DFT results

We ran r2SCAN+rVV10 on C₁₂H₁₁Br₂NO₄ (P1̄, no. 2) and found that its N 2p orbital occupancy per atom is 3.5, its VBM-referenced center of mass of the occupied N 2p partial DOS is -5.47 eV, its Br 4p orbital occupancy per atom is 5.0 and its VBM-referenced center of mass of the occupied Br 4p partial DOS is -2.14 eV.
When Sc₄BiSb₃ (I4/mmm, no. 139) is calculated with r2SCAN+rVV10, the Sc 3d orbital occupancy per atom is 1.8, the normalized first moment of the occupied Sc 3d projected density of states about EF is -2.19 eV, the Bi 6s orbital occupancy per atom is 1.7, the normalized first moment of the occupied Bi 6s projected density of states about EF is -11.10 eV, the Bi 6p orbital occupancy per atom is 4.0 and the normalized first moment of the occupied Bi 6p projected density of states about EF is -2.47 eV.
When MnSnF₄ (P1̄, no. 2) is calculated with r2SCAN+U, the Mn 3d orbital occupancy per atom is 5.1, the VBM-referenced center of mass of the occupied Mn 3d partial DOS is -1.77 eV, the Sn 5s orbital occupancy per atom is 1.8, the VBM-referenced center of mass of the occupied Sn 5s partial DOS is -3.76 eV, the Sn 5p orbital occupancy per atom is 0.8 and the VBM-referenced center of mass of the occupied Sn 5p partial DOS is -4.20 eV.
We ran r²SCAN on Sc₃Ir₂Sn₃ (P6̄2m, no. 189) and found that its Sn 5p orbital occupancy per atom is 2.8 and its normalized first moment of the occupied Sn 5p projected density of states about EF is -3.17 eV.
We ran r2SCAN+U+rVV10 on C₇H₁₁NNiO₈ (P1̄, no. 2) and found that its N 2p orbital occupancy per atom is 3.6, its VBM-referenced center of mass of the occupied N 2p partial DOS is -4.72 eV, its H 1s orbital occupancy per atom is 0.5, its VBM-referenced center of mass of the occupied H 1s partial DOS is -6.73 eV, its Ni 3d orbital occupancy per atom is 8.2 and its VBM-referenced center of mass of the occupied Ni 3d partial DOS is -2.18 eV.
When ordered LaGa₂.₅Al₀.₅ (Amm2, no. 38) is calculated with r²SCAN, the Ga 4p orbital occupancy per atom is 2.0, the normalized first moment of the occupied Ga 4p projected density of states about EF is -3.00 eV, the Al 3p orbital occupancy per atom is 1.9 and the normalized first moment of the occupied Al 3p projected density of states about EF is -3.20 eV.
We ran r²SCAN on Ce2MgN2Se2 (C2/m) and found that its Se 4p orbital occupancy per atom is 4.8 and its VBM-referenced center of mass of the occupied Se 4p partial DOS is -2.03 eV.
When CaAuInAl (C2/m, no. 12) is calculated with r²SCAN, the Au 5d orbital occupancy per atom is 9.6, the normalized first moment of the occupied Au 5d projected density of states about EF is -5.44 eV, the In 5s orbital occupancy per atom is 1.3, the normalized first moment of the occupied In 5s projected density of states about EF is -5.81 eV, the In 5p orbital occupancy per atom is 2.5 and the normalized first moment of the occupied In 5p projected density of states about EF is -2.91 eV.
We ran r²SCAN on Zr₃Ir₂CuZnGa₂ (Amm2, no. 38) and found that its Zr 4d orbital occupancy per atom is 3.1, its normalized first moment of the occupied Zr 4d projected density of states about EF is -2.67 eV, its Ir 5d orbital occupancy per atom is 8.0, its normalized first moment of the occupied Ir 5d projected density of states about EF is -3.21 eV, its Cu 3d orbital occupancy per atom is 9.7 and its normalized first moment of the occupied Cu 3d projected density of states about EF is -3.60 eV.
We ran r²SCAN on Sr₃IrZn (Pmmn, no. 59) and found that its Ir 5d orbital occupancy per atom is 8.9, its normalized first moment of the occupied Ir 5d projected density of states about EF is -1.93 eV, its Zn 3d orbital occupancy per atom is 10 and its normalized first moment of the occupied Zn 3d projected density of states about EF is -7.38 eV.
When C₁₄H₁₆O₃S (P1̄, no. 2) is calculated with r2SCAN+rVV10, the C 2p orbital occupancy per atom is 2.8, the VBM-referenced center of mass of the occupied C 2p partial DOS is -5.05 eV, the H 1s orbital occupancy per atom is 0.7, the VBM-referenced center of mass of the occupied H 1s partial DOS is -5.51 eV, the O 2p orbital occupancy per atom is 4.5 and the VBM-referenced center of mass of the occupied O 2p partial DOS is -5.18 eV.
We ran r²SCAN on La₂Pd₉Bi (P4/mmm, no. 123) and found that its La 5d orbital occupancy per atom is 2.2, its normalized first moment of the occupied La 5d projected density of states about EF is -3.09 eV, its La 4f orbital occupancy per atom is 0.3, its normalized first moment of the occupied La 4f projected density of states about EF is -2.56 eV, its Pd 4d orbital occupancy per atom is 9.3 and its normalized first moment of the occupied Pd 4d projected density of states about EF is -2.81 eV.
When CoIr (C2/m, no. 12) is calculated with r²SCAN, the Co 3d orbital occupancy per atom is 7.7, the normalized first moment of the occupied Co 3d projected density of states about EF is -2.68 eV, the Ir 5d orbital occupancy per atom is 7.9 and the normalized first moment of the occupied Ir 5d projected density of states about EF is -3.78 eV.
We ran r²SCAN on NaTl₃Tc₂O₈ (C2/m, no. 12) and found that its Tl 6s orbital occupancy per atom is 1.8, its normalized first moment of the occupied Tl 6s projected density of states about EF is -4.99 eV, its Tl 6p orbital occupancy per atom is 0.5, its normalized first moment of the occupied Tl 6p projected density of states about EF is -5.30 eV, its Tc 4d orbital occupancy per atom is 4.5 and its normalized first moment of the occupied Tc 4d projected density of states about EF is -6.49 eV.
We ran r²SCAN on Y₂CoCu (P2₁/m, no. 11) and found that its Y 4d orbital occupancy per atom is 2.1, its normalized first moment of the occupied Y 4d projected density of states about EF is -1.81 eV, its Co 3d orbital occupancy per atom is 7.9, its normalized first moment of the occupied Co 3d projected density of states about EF is -1.89 eV, its Cu 3d orbital occupancy per atom is 9.7 and its normalized first moment of the occupied Cu 3d projected density of states about EF is -3.46 eV.
We ran r2SCAN+rVV10 on SrLu₂Se₄ (Pnma, no. 62) and found that its Lu 5d orbital occupancy per atom is 1.9, its Lu 4f orbital occupancy per atom is 14, its VBM-referenced center of mass of the occupied Lu 4f partial DOS is -4.40 eV, its Se 4p orbital occupancy per atom is 4.9 and its VBM-referenced center of mass of the occupied Se 4p partial DOS is -2.15 eV.